Crystal  Space group  System  Functional  Remark  Result
theta-Al₂O₃  -  F_O-Mg_Al associate, charge -1, spin 1/2, on the O site with 3 Al at a mean 1.83 Å and the Al site with 6 O at a mean 1.93 Å, about C1 symmetry, nucleus: O with 4 Al at 1.80 to 1.98 Å, 1.8 Å from the atom with the most spin  HSE06  this charge is never the stable one  isotropic part of the ¹⁷O hyperfine tensor -78.7 MHz; ¹⁷O anisotropic hfi parameter (A∥ − a)/2 -5.21 MHz; quadrupolar coupling constant χ of oxygen-17 -0.44 MHz; quadrupole asymmetry parameter 0.82; N↑ − N↓ in the atom's Voronoi cell 0.047 electrons; s-projected spin magnetization within the atom's PAW sphere 0.008 electrons
wurtzite ZnO  P6₃mc  substitutional vanadium on the Zn site, charge +1, spin 1, about C3v symmetry, nucleus: O with 4 Zn at 1.96 to 1.98 Å, 3.8 Å from the atom with the most spin, mean of 6 alike  PBEsol on HSE06 geometries  -  isotropic part of the ¹⁷O hyperfine tensor -2.49 MHz; ¹⁷O anisotropic hfi parameter (A∥ − a)/2 -0.11 MHz; quadrupolar coupling constant χ of oxygen-17 -0.14 MHz; N↑ − N↓ in the atom's Voronoi cell 0.002 electrons
monoclinic ZrO₂  P2₁/c  La_Zr-Hᵢ associate, charge +1, spin 1/2, about C1 symmetry, nucleus: O with 2 Zr at 2.06 to 2.13 Å, 1 O at 2.10 Å and 1 La at 2.35 Å, with the most spin  DD-PBE0 on HSE06 geometries  a lower, rearranged state exists  isotropic part of the ¹⁷O hyperfine tensor -54.1 MHz; ¹⁷O anisotropic hfi parameter (A∥ − a)/2 -79.7 MHz; quadrupolar coupling constant χ of oxygen-17 -8.01 MHz; N↑ − N↓ in the atom's Voronoi cell 0.484 electrons
B1 MgO  -  Na_Mg-Na_Mg associate, charge 0, spin 1, about D2h symmetry, nucleus: O with 6 Mg at 2.11 to 2.20 Å, 2.65 Å from the atom with the most spin, mean of 2 alike  HSE06  HSE06, which gave the structure, may spread the hole too far  isotropic part of the ¹⁷O hyperfine tensor -11.8 MHz; ¹⁷O anisotropic hfi parameter (A∥ − a)/2 -17.9 MHz; quadrupolar coupling constant χ of oxygen-17 -4.29 MHz; quadrupole asymmetry parameter 0.11; N↑ − N↓ in the atom's Voronoi cell 0.218 electrons; s-projected spin magnetization within the atom's PAW sphere 0.005 electrons
alpha-quartz SiO₂  -  B_Si-S_O associate, charge 0, spin 1/2, about C1 symmetry, nucleus: O with 2 Si at 1.61 to 1.62 Å, 2.96 Å from the atom with the most spin  r2SCAN on HSE06 geometries  in a test radical the isotropic part was over 25% off the all-electron value  isotropic part of the ¹⁷O hyperfine tensor -2.39 MHz; ¹⁷O anisotropic hfi parameter (A∥ − a)/2 -4.18 MHz
bixbyite In₂O₃  -  Al_In-Al_In associate, charge +1, spin 1/2, on the In site with 6 O at a mean 2.18 Å and the In site with 6 O at a mean 2.19 Å, about C1 symmetry, nucleus: O with 1 Al at 2.13 Å, 3 In at 2.17 to 2.22 Å and 1 O at 2.34 Å, 2.34 Å from the atom with the most spin  HSE06  -  isotropic part of the ¹⁷O hyperfine tensor -44.1 MHz; ¹⁷O anisotropic hfi parameter (A∥ − a)/2 -37.8 MHz; quadrupolar coupling constant χ of oxygen-17 -3.97 MHz; quadrupole asymmetry parameter 0.21; N↑ − N↓ in the atom's Voronoi cell 0.229 electrons; s-projected spin magnetization within the atom's PAW sphere 0.007 electrons
monoclinic HfO₂  -  S_O-Zr_Hf associate, charge -1, spin 1/2, on the O site with 3 Hf at a mean 2.08 Å, about C1 symmetry, nucleus: O with 3 Hf at 2.13 to 2.25 Å and 1 Zr at 2.18 Å, 2.18 Å from the atom with the most spin  r2SCAN on HSE06 geometries  in a test radical the isotropic part was over 25% off the all-electron value  isotropic part of the ¹⁷O hyperfine tensor -3.22 MHz; ¹⁷O anisotropic hfi parameter (A∥ − a)/2 -5.90 MHz
beta-Ga₂O₃  -  Br_O center, charge +2, spin 1/2, on the O site with 3 Ga at a mean 1.91 Å, about C1 symmetry, nucleus: O with 3 Ga at 1.85 to 1.92 Å, 2.82 Å from the atom with the most spin  DD-PBE0 on HSE06 geometries  this charge is never the stable one  isotropic part of the ¹⁷O hyperfine tensor -6.56 MHz; ¹⁷O anisotropic hfi parameter (A∥ − a)/2 -4.99 MHz; quadrupolar coupling constant χ of oxygen-17 6.88 MHz; N↑ − N↓ in the atom's Voronoi cell 0.026 electrons
rutile TiO₂  -  Os_Ti center, charge +3, spin 1/2, about D2h symmetry, nucleus: O with 3 Ti at 1.85 to 2.00 Å, 4.61 Å from the atom with the most spin, mean of 4 alike  r2SCAN on HSE06 geometries  in a test radical the isotropic part was over 25% off the all-electron value  isotropic part of the ¹⁷O hyperfine tensor -1.20 MHz; ¹⁷O anisotropic hfi parameter (A∥ − a)/2 -0.57 MHz
α-quartz GeO₂  P3₁21  Y_Ge center, charge +2, spin 3/2, about C1 symmetry, nucleus: O with 1 Ge at 1.79 Å, with the most spin  HSE06  a lower, rearranged state exists; a state with opposed spins is lower; the ground state is unsure  isotropic part of the ¹⁷O hyperfine tensor -14.2 MHz; ¹⁷O anisotropic hfi parameter (A∥ − a)/2 -45.2 MHz; quadrupolar coupling constant χ of oxygen-17 -14.7 MHz; quadrupole asymmetry parameter 0.78; N↑ − N↓ in the atom's Voronoi cell 0.999 electrons; s-projected spin magnetization within the atom's PAW sphere 0.013 electrons
ordered Hf₀.₅Zr₀.₅O₂  Pc  Al_Hf-Sc_Hf associate, polar orthorhombic phase, Hf and Zr in alternate (001) planes, charge -1, spin 1/2, about C1 symmetry, nucleus: O with 1 Al at 1.91 Å, 1 Zr at 2.33 Å and 1 Sc at 2.58 Å, with the most spin  r2SCAN on HSE06 geometries  this charge is never the stable one; in a test radical the isotropic part was over 25% off the all-electron value  isotropic part of the ¹⁷O hyperfine tensor -90.4 MHz; ¹⁷O anisotropic hfi parameter (A∥ − a)/2 -110 MHz
rutile SnO₂  P4₂/mnm  Ru_Sn center, charge 0, spin 1, about D2h symmetry, nucleus: O with 3 Sn at 2.06 to 2.07 Å, 4.25 Å from the atom with the most spin, mean of 8 alike  HSE06  -  isotropic part of the ¹⁷O hyperfine tensor -0.69 MHz; ¹⁷O anisotropic hfi parameter (A∥ − a)/2 -0.31 MHz; quadrupolar coupling constant χ of oxygen-17 6.65 MHz; quadrupole asymmetry parameter 0.14; N↑ − N↓ in the atom's Voronoi cell 0.002 electrons; p-projected spin magnetization within the atom's PAW sphere 0.002 electrons
cubic Y₂O₃  -  Ca_Y-Ge_Y associate, charge +1, spin 1/2, on the Y site with 6 O at a mean 2.28 Å and the Y site with 6 O at a mean 2.28 Å, about C1 symmetry, nucleus: O with 2 Y at 2.23 to 2.29 Å and 1 Ca at 2.38 Å, with the most spin  DD-PBE0 on HSE06 geometries  -  isotropic part of the ¹⁷O hyperfine tensor -42.0 MHz; ¹⁷O anisotropic hfi parameter (A∥ − a)/2 -127 MHz; quadrupolar coupling constant χ of oxygen-17 -15.7 MHz; N↑ − N↓ in the atom's Voronoi cell 0.872 electrons
antiferrodistortive SrTiO₃  -  Tc_Ti center, charge -1, spin 1, about C2h symmetry, nucleus: O with 1 Ti at 1.86 Å, 1 Tc at 2.02 Å and 4 Sr at 2.75 to 2.80 Å, 2.02 Å from the atom with the most spin, mean of 2 alike  PBEsol on HSE06 geometries  some of the distortion may be the host's own  isotropic part of the ¹⁷O hyperfine tensor 1.31 MHz; ¹⁷O anisotropic hfi parameter (A∥ − a)/2 1.60 MHz; quadrupolar coupling constant χ of oxygen-17 -1.86 MHz; N↑ − N↓ in the atom's Voronoi cell 0.048 electrons
HfSiO4  I41/amd  Si on Hf's site next to a vacancy of Hf, charge -1, spin 1/2, about C1 symmetry, nucleus: O with 1 Si at 1.63 Å and 2 Hf at 2.11 to 2.32 Å, 2.78 Å from the atom with the most spin  PBEsol on HSE06 geometries  -  isotropic part of the ¹⁷O hyperfine tensor -3.28 MHz; ¹⁷O anisotropic hfi parameter (A∥ − a)/2 -6.27 MHz; quadrupolar coupling constant χ of oxygen-17 2.59 MHz; N↑ − N↓ in the atom's Voronoi cell 0.038 electrons
hexagonal La2O3  P-3m1  Zr on La's site next to interstitial O, charge +2, spin 1/2, about C1 symmetry, nucleus: O with 4 La at 2.37 to 2.40 Å, 2.76 Å from the atom with the most spin  HSE06  -  isotropic part of the ¹⁷O hyperfine tensor -5.80 MHz; ¹⁷O anisotropic hfi parameter (A∥ − a)/2 -6.10 MHz; quadrupolar coupling constant χ of oxygen-17 -0.41 MHz; quadrupole asymmetry parameter 0.31; N↑ − N↓ in the atom's Voronoi cell 0.034 electrons; s-projected spin magnetization within the atom's PAW sphere 0.001 electrons
ZrSiO4  I41/amd  P on Si's site next to interstitial H, charge -1, spin 1/2, about C1 symmetry, nucleus: O with 1 Si at 1.61 Å and 2 Zr at 2.20 to 2.22 Å, 2.22 Å from the atom with the most spin  HSE06  this charge is never the stable one  isotropic part of the ¹⁷O hyperfine tensor 5.86 MHz; ¹⁷O anisotropic hfi parameter (A∥ − a)/2 -1.49 MHz; N↑ − N↓ in the atom's Voronoi cell 0.035 electrons; s-projected spin magnetization within the atom's PAW sphere -0.001 electrons